DFT results

Q: What does r²SCAN ΔSCF on r²SCAN+rVV10 geometries give for a C atom (in C4H12NOSi; bonded to N and 3 C) of the adsorbed product of the step O-SiH2(NHtBu)* + OH → O-SiH(NHtBu)(OH)* + H (earlier: SiH2(NHtBu)2 binds at O-H and loses NHtBu as tBuNH2) on silanol-terminated SiO$_2$ (α-cristobalite, (101) face) with 4.9 single ≡Si–OH sites per nm² (areal coverage of 0.61 per square nanometer) (remark: its lab check passed, but had no case like this; the product may have lower forms)?
A: The core-level C 1s binding energy (from the vacuum level of the adsorbate-free surface, calibrated to one measured line) is 291.62 eV.

Q: What does r²SCAN with semicore states give for an O atom (bonded to 2 Ga and 1 Zn at 1.82 to 1.92 Å) in amorphous Ga-Zn oxide (Ga:Zn = 2:1) (defect-free, quenched sample 8) (remark: such values missed their lab check; a learned potential made the glass)?
A: The quadrupole coupling C_Q of ¹⁷O is 5.34 MHz.

Task: estimate the transition-state theory on r²SCAN+rVV10 result for the etch step (*N)2(*NH)Ge(NH2) + HCl(g) → (*N)2(*NH)GeCl + NH3(g) (HCl replacing NH2; Ge in place of the reacting Si atom) on NH$_2$/NH-terminated β-Si$_3$N$_4$(0001) (6.0 NH$_2$/nm², 6.0 NH/nm²) (1.50 nm² slab model) (remark: this method missed its lab check on barriers; a higher saddle may lie on the way; the saddle covers only a later part of the step).
Answer: log10 of the rate of crossing the barrier in s⁻¹ (from the gas at 1 Torr, per free site, 250 °C) -0.6 and log10 of the rate of crossing the barrier in s⁻¹ (from the gas at 1 Torr, per free site, 600 °C) 0.8

Q: What does PBEsol on rescaled r²SCAN geometries give for a free-standing 1.3 nm thick (110) film of Al3Sc (Pm-3m) (9 atomic layers, both faces Al-terminated, with 4.2 F atoms/nm² adsorbed in an ordered layer on the top face, 300 K, current along [1-10]) (remark: not checked against measurements)?
A: The ballistic conductance per width is 7.61 G₀/nm, the ballistic conductance per cross-sectional area is 0.455 ×10¹⁵ S/m², the ratio to the bulk's ballistic conductance per area is 0.789, the ratio to the bulk's conductivity (at the same constant relaxation time) is 0.452 and the ratio to the clean film's ballistic conductance (along the same crystal direction) is 1.05.